| crystal | case | method | remark | result |
|---|---|---|---|---|
| ALD surface step NH₃* + F* → NH₂* + HF* on Ru(0001) with 11.8 nm⁻² of preadsorbed F | surface cell area 1.02 nm² | rev-vdW-DF2 | - | length of the breaking N-H bond in the transition state 1.72 Å; H–F distance in the transition state, forming bond 0.96 Å; imaginary frequency of the transition state (magnitude, rigid slab) 36 1/cm; net Bader charge of the adsorbate at the transition state -0.13 e; ZPE correction to the forward barrier -0.11 eV |
| reaction Hf(MeCp)(NH3)* → Hf(MeCp)(NH2)* + H* on Hf/N-terminated HfN(100) | - | rev-vdW-DF2 | the barrier may be too low, as DFT didn't follow the whole path | length of the breaking N-H bond in the transition state 1.22 Å; imaginary frequency of the transition state (magnitude, rigid slab) 1032 1/cm; net Bader charge of the adsorbate at the transition state 0.00 e; ZPE correction to the forward barrier -0.15 eV |